formula  space group  system  theory  remark  result
Pt4GeTe5  #166  (11-20) plane strained biaxially by +2.4%  DFT-r2SCAN  -  cell volume per atom 23 Å³ per atom
KAlTe2  #71  -  AM05  -  electron band mass 0.47 mₑ
C6F6  #14  -  HSE06+D3(BJ)  doubtful  directional harmonic mean hole mass ⟨1/mh*⟩⁻¹ 5.119 mₑ
C10H10O4Te2  P-1  at 0.5 GPa  MACE-MPA-0+D3(BJ) (machine-learned potential)  -  cell volume per atom 12 Å³ per atom